DFT results

Crystal	Space group	System	Theory	Density of states within about 0.2 eV of the Fermi energy [states/eV per atom]
tin arsenide	I4mm	(100)-oriented surface, film thickness 9.9 Å	rMGGAC	0.614
TiMoAl2	Imm2	(010)-oriented surface, film thickness 10.5 Å	optB88-vdW	0.689
VO	P4/nmm	(100) surface, 4.2 Å film	r²SCAN+D3(BJ)	0.813
Nb	-	(001) film, about 14 Å thick, with Ta for the outermost Nb	HSE12	0.818
Sr2BeP2	Cmc21	-	r2SCAN meta-GGA	0.043
Rh2Sn	Pnma	(110)-oriented surface, film thickness 8.4 Å	HSE06 hybrid DFT	0.514
La2RhAl4Ge2	I4/mmm	-	HSE06 hybrid DFT	0.295
VIr3	Pm-3m	(311) surface, 4.6 Å film	HSE06 hybrid DFT	0.680